We ran r2SCAN meta-GGA on Zn<sub>2</sub>In<sub>2</sub>Bi (space group P4/mbm) and found that its elastic shear modulus is 9.4 GPa, its Young's modulus of elasticity is 26.5 GPa, its Poisson's ratio is 0.41, its ρ<sub>calc</sub> is 8.11 g/cm3, its inverse volume compressibility is 48.3 GPa and its A^U is 1.9.
We ran r2SCAN meta-GGA on V<sub>4</sub>W<sub>3</sub>Ru (space group Pmmm) and found that its color coordinate L* is 82, its CIE 1976 a* coordinate is 1, its color parameter b* is 4 and its chroma in the CIE L*a*b* colour space is 4.
When Rh<sub>7</sub>Zn<sub>5</sub>B<sub>3</sub> (space group Pmma) is calculated with r2SCAN meta-GGA, the average volume per atom is 12.1 A^3/atom.
We ran r2SCAN meta-GGA on CoAgZn<sub>2</sub> (space group P4/mmm) and found that its nearest-neighbour Co–Zn distance is 2.49 Å and its nearest-neighbour Ag–Zn distance is 2.75 Å.